- transition state of the gas-phase ligand exchange Rh(acac)(cod) + SiCl4 → Rh(cod)Cl + SiCl3OC(CH3)(CHC(CH3)(O)), singlet path, step 1 of 2; acac: acetylacetonate, cod: 1,5-cyclooctadiene: ωB97X-D3(BJ) Rh-O distance (bond that the reaction breaks) 2.10 Å, Rh-O Mayer bond order (bond that the reaction breaks) 0.52, Si-Cl distance (bond that the reaction breaks) 2.05 Å, Si-Cl Mayer bond order (bond that the reaction breaks) 1.12, Rh-Cl distance (bond that the reaction forms) 2.92 Å, Rh-Cl Mayer bond order (bond that the reaction forms) 0.15